Computed values

formula; symmetry; theory; spherically averaged electron mobility μn (300 K) [cm²/(V s)]; μe in the basal plane at 300 K [cm²/(V s)]; c-axis electron mobility at 300 K [cm²/(V s)]; orientation-averaged mobility of holes at 300 K [cm²/(V s)]; basal-plane hole mobility at 300 K [cm²/(V s)]; μh,c (300 K) [cm²/(V s)]
KNbS2; P-6m2, no. 187; PBEsol on HSE06 bands + SOC; 51.51; 69.20; 16.10; 217.4; 229.8; 192.7